Computed values

Compound & Space group & System & experiment & Theory & Remark & Result \\
\hline
MgGa2TiO6 & R3 & constrained to the MgAl2TiO6 lattice & - & PBEsol & - & lowest optical phonon frequency at Γ (imaginary shown as negative) 177.5 cm⁻¹ \\
TaTe4 (tantalum tetratelluride) & P4/mcc & -0.8% uniaxial deformation along [001] & - & PET-OMAD-S (machine-learned potential) & - & lowest optical phonon frequency at Γ (imaginary shown as negative) 67.73 cm⁻¹ \\
Ba2LaRuO6 & R-3 & +1.5% biaxial strain in the (0001) plane, other dimensions held & - & HISS & not the ground state & lowest optical phonon frequency at Γ (imaginary shown as negative) 56.40 cm⁻¹ \\
diamond cubic elemental tin & - & +4.5% (001) biaxial strain & unstrained Sn (I41/amd): thermal conductivity 0.64 W/(cm K), or 64 W/(m K) (293 K), thermal conductivity 0.516 W/(cm K) (along c, 298.2 K); unstrained Sn (β, I41/amd): thermal conductivity 74 W/(m K) (single crystal, in the basal plane, 298 K) & PBEsol & - & lowest optical phonon frequency at Γ (imaginary shown as negative) 169.0 cm⁻¹; lattice thermal conductivity at 300 K, averaged over x, y and z 15.23 W m-1 K-1; lattice thermal conductivity κ_⊥ (normal to c) at 300 K 16.46 W m-1 K-1; c-axis κ_lat at 300 K 12.79 W m-1 K-1; average κ_L at 300 K (isotopically pure) 15.93 W m-1 K-1 \\
ScMoSnN & P-6m2 & - & - & SevenNet-0 (machine-learned potential) & - & lowest optical phonon frequency at Γ (imaginary shown as negative) 52.58 cm⁻¹ \\
Sn5S2Se2Te & R3m & constrained to the Ge5S2Se2Te lattice & - & PET-MAD-S 1.6 (machine-learned potential) & - & lowest optical phonon frequency at Γ (imaginary shown as negative) 46.17 cm⁻¹ \\
Mn3ZnC & Pm-3m & -2.4% biaxial strain in the (110) plane & - & r2SCAN & - & lowest optical phonon frequency at Γ (imaginary shown as negative) 150.6 cm⁻¹ \\
CuNi2AuN & P4/mmm & - & - & PBEsol & - & lowest optical phonon frequency at Γ (imaginary shown as negative) 126.2 cm⁻¹; ρ_ab (phonon-limited, 300 K) 33.56 μΩ cm; phonon-limited resistivity along the c axis at 300 K 77.94 μΩ cm; λ 0.605; mean free path l_e of conduction electrons at 300 K 6.871 nm \\